First-principles data

Crystal & Case & Theory & Result \\
\hline
ATO-framework SiO₂ at T = 230 K and P = 3.5 bar & 10% Kr/Ar feed, P_des = 0.02 bar & VASP (rev-vdW-DF2) & working capacity 0.143 mmol/g \\
zeolitic BPO₄ (framework code ATS, P = 3.5 bar, T = 325 K) & 10% CF₄ in N₂, evacuated to 0.02 bar & VASP (PBE-TS) & working capacity 0.412 mmol/g \\
ATO-framework AlAsO₄ at T = 420 K and P = 8 bar & 20% Xe/Kr feed, P_des = 0.02 bar & our DFT code (PBE-D4) & working capacity 0.587 mmol/g; share released 91.0 % \\